First-principles data

[PBE] ordered Sc0.4In0.4Al0.2N in C2/m, (1 0 0) surface plane, 9.1 Å film (remark: doubtful: it includes the strain energy of another functional's geometry): surface energy γ = 2.40 J m⁻²
[r²SCAN] M'-type LuO4Ta, (0 1 0) surface plane, 5.4 Å film (remark: doubtful: it includes the strain energy of another functional's geometry): surface energy γ = 0.74 J m⁻²
[PBEsol] F3Lu in P-3m1, (11-20) surface plane, 5.8 Å film (remark: doubtful: it includes the strain energy of another functional's geometry): surface energy γ = 0.54 J m⁻²
[revPBE] rock-salt SbY, (0 0 1) surface plane, 9.3 Å film (remark: doubtful: it includes the strain energy of another functional's geometry): surface energy γ = 0.47 J m⁻²
[PET-OMat-S (machine-learned potential)] rock-salt HfN in Fm-3m, (001) surface, 11.2 Å film: surface energy γ = 1.15 J m⁻²
[r2SCAN+SOC] hexagonal MoP, (11-20) surface plane, 8.1 Å film: surface energy γ = 2.61 J m⁻²
[PBEsol+D3] CdLi3 in Fm-3m, (1 1 0) surface plane, 9.3 Å film (remark: doubtful: it includes the strain energy of another functional's geometry): surface energy γ = 0.84 J m⁻²
[LDA] β-LiAl in Fd-3m, (110) surface, 11.2 Å film (remark: doubtful: it includes the strain energy of another functional's geometry): surface energy γ = 0.86 J m⁻²